Relaxed structures from a DFT study of RuCp2 adsorbed on dried amorphous SiO2, with strained, exposed Si and 1.4 free OH per nm²

They can include metastable forms and reference structures, such as a clean host or a free molecule. Learned potentials proposed many of the starting structures, and made any amorphous part.

A slab (C10H18O58RuSi29), relaxed in r2SCAN+rVV10 with the first 34 atoms held:
116
Lattice="12.0481 0 0 -0.1842 12.0409 0 0 0 31" pbc="T T F"
H 6.495 8.504 5
H 1.397 2.37 5.221
H 5.891 4.253 5.189
H 11.44 11.547 5.236
O 0.269 11.591 5.618
O 0.771 2.226 5.933
O 8.161 3.645 6.092
H 10.633 4.226 6.212
Si 6.606 3.958 6.436
Si 6.571 8.685 6.449
Si 0.771 0.764 6.654
O 7.192 10.182 6.744
H 2.94 4.14 6.884
Si 9.444 3.98 7.027
O 5.941 2.668 7.147
O 7.549 7.546 7.092
O 5.076 8.57 7.086
O 2.237 0.405 7.21
O 6.488 5.182 7.481
O 9.145 0.083 7.704
O 11.695 0.874 7.784
O 9.067 5.368 7.81
O 3.884 10.753 7.875
O 9.703 2.679 7.951
Si 7.654 6.183 7.968
Si 7.948 10.878 8
Si 3.326 0.06 8.346
Si 10.2 1.178 8.301
Si 4.285 9.267 8.312
O 8.806 9.659 8.647
O 2.967 8.441 8.835
O 6.863 11.426 9.101
O 5.329 9.28 9.562
O 2.308 11.819 9.685
Si 2.978 4.296 8.354
O 3.063 5.888 8.531
Si 5.341 2.507 8.634
O 4.485 1.142 8.652
O 4.333 3.698 9.005
O 1.741 3.641 9.197
O 7.39 6.406 9.55
O 6.594 2.649 9.646
Si 2.859 7.044 9.612
O 10.469 1.081 9.869
O 1.407 6.8 10.296
Si 9.113 9.528 10.277
O 9.176 3.248 10.544
O 4.096 7.127 10.672
O 10.528 10.167 10.731
Si 7.075 11.626 10.68
Si 7.739 2.522 10.756
Si 1.377 3.321 10.757
O 9.015 7.996 10.784
O 8.118 0.942 10.853
Si 10.463 2.3 10.924
O 11.819 3.16 10.886
Si 7.738 7.008 11.01
Si 5.052 8.424 10.957
O 7.958 10.341 11.085
Si 2.033 0.291 11.163
O 2.102 1.931 11.212
O 6.458 7.874 11.524
O 0.319 11.908 11.503
O 5.799 11.928 11.645
O 1.809 4.622 11.671
Si 1.223 6.158 11.781
O 4.322 9.391 12.018
Si 11.341 10.757 12.015
O 8.058 5.888 12.135
O 7.219 2.975 12.191
O 2.837 11.637 12.249
O 10.22 1.589 12.334
O 11.776 6.075 12.402
O 0.222 9.545 12.562
O 1.961 7.305 12.699
Si 3.615 10.44 13.029
O 10.262 11.326 13.149
Si 9.342 0.523 13.233
Si 6.272 0.08 13.278
O 7.704 11.712 13.321
Si 1.206 8.579 13.422
H 3.577 2.289 13.463
Si 7.544 2.656 13.751
H 1.027 3.14 13.773
Si 8.254 5.705 13.757
O 2.474 9.563 13.87
O 4.866 11.173 13.867
O 6.266 1.577 13.986
Si 11.392 6.339 13.988
O 9.769 6.235 14.082
O 8.824 1.749 14.243
O 7.848 4.18 14.275
C 2.991 2.231 14.367
H 4.559 5.749 14.355
O 0.114 7.774 14.382
C 1.65 2.691 14.531
H 7.3 7.573 14.538
O 7.202 6.62 14.58
O 11.889 5.173 14.976
H 0.778 4.989 15.171
C 4.158 5.553 15.337
H 2.18 6.598 15.304
C 3.421 1.684 15.615
H 4.392 1.26 15.813
C 2.891 5.985 15.833
C 1.253 2.439 15.882
Ru 2.975 3.793 15.891
H 0.29 2.676 16.308
H 5.803 4.413 16.329
C 4.818 4.848 16.386
C 2.348 1.813 16.549
C 2.763 5.541 17.185
C 3.957 4.837 17.526
H 2.365 1.494 17.58
H 1.92 5.721 17.834
H 4.173 4.379 18.479

A slab (C10H18O58RuSi29), relaxed in r2SCAN+rVV10 with the first 34 atoms held:
116
Lattice="12.0481 0 0 -0.1842 12.0409 0 0 0 31" pbc="T T F"
H 6.495 8.504 5
H 1.397 2.37 5.221
H 5.891 4.253 5.189
H 11.44 11.547 5.236
O 0.269 11.591 5.618
O 0.771 2.226 5.933
O 8.161 3.645 6.092
H 10.633 4.226 6.212
Si 6.606 3.958 6.436
Si 6.571 8.685 6.449
Si 0.771 0.764 6.654
O 7.192 10.182 6.744
H 2.94 4.14 6.884
Si 9.444 3.98 7.027
O 5.941 2.668 7.147
O 7.549 7.546 7.092
O 5.076 8.57 7.086
O 2.237 0.405 7.21
O 6.488 5.182 7.481
O 9.145 0.083 7.704
O 11.695 0.874 7.784
O 9.067 5.368 7.81
O 3.884 10.753 7.875
O 9.703 2.679 7.951
Si 7.654 6.183 7.968
Si 7.948 10.878 8
Si 3.326 0.06 8.346
Si 10.2 1.178 8.301
Si 4.285 9.267 8.312
O 8.806 9.659 8.647
O 2.967 8.441 8.835
O 6.863 11.426 9.101
O 5.329 9.28 9.562
O 2.308 11.819 9.685
Si 3.053 4.292 8.357
O 3.15 5.885 8.516
O 4.482 1.133 8.64
Si 5.371 2.463 8.632
O 4.411 3.689 9.026
O 1.816 3.646 9.197
O 7.374 6.402 9.548
O 6.677 2.413 9.59
Si 2.872 7.031 9.594
O 10.393 1.058 9.875
O 1.404 6.752 10.224
Si 9.115 9.499 10.258
O 9.152 3.206 10.577
O 10.554 10.118 10.616
Si 1.387 3.323 10.738
O 4.087 7.121 10.674
Si 7.047 11.577 10.703
Si 7.725 2.486 10.789
O 11.821 3.165 10.763
O 9.004 7.976 10.778
Si 10.485 2.294 10.92
Si 7.713 7.009 11.01
Si 5.028 8.426 10.961
O 8.138 0.885 11.145
O 7.967 10.317 11.079
Si 1.997 0.292 11.151
O 2.085 1.929 11.21
O 0.268 11.921 11.422
O 6.441 7.887 11.523
O 5.738 11.876 11.609
O 1.761 4.621 11.675
Si 1.163 6.156 11.721
Si 11.28 10.772 11.919
O 4.264 9.381 12.007
O 7.035 3.075 12.089
O 8.035 5.896 12.137
O 2.761 11.616 12.249
O 10.326 1.619 12.346
O 11.689 6.088 12.284
O 1.864 7.326 12.631
O 0.153 9.6 12.556
O 10.077 11.315 12.918
Si 9.174 0.548 12.984
Si 3.533 10.415 13.022
Si 6.175 0.048 13.266
H 0.3 2.339 13.441
Si 1.113 8.581 13.383
O 7.58 11.659 13.375
Si 7.352 2.693 13.645
Si 8.209 5.679 13.754
O 6.109 1.591 13.877
Si 11.379 6.295 13.897
O 2.396 9.535 13.857
O 4.771 11.152 13.86
O 8.665 1.803 13.975
O 9.779 6.028 14.095
C 0.908 1.942 14.238
O 7.677 4.187 14.239
O -0.011 7.772 14.299
H 7.407 7.62 14.531
H -0.094 11.908 14.488
O 7.255 6.676 14.597
C 0.795 0.627 14.787
H 2.282 3.635 14.751
O 0.192 5.274 14.793
C 1.952 2.625 14.939
H -0.039 4.353 14.998
C 1.766 0.5 15.828
C 2.476 1.735 15.921
H 9.965 3.696 15.942
Ru 0.353 2.081 16.336
H 1.746 11.665 16.436
H 3.277 1.955 16.61
H 9.655 1.138 16.688
C 10.549 3.188 16.695
C 10.375 1.829 17.099
H 11.96 4.767 17.429
C 11.594 3.754 17.493
C 11.309 1.556 18.144
C 0.015 2.745 18.386
H 11.427 0.616 18.66
H 0.8 2.862 19.117
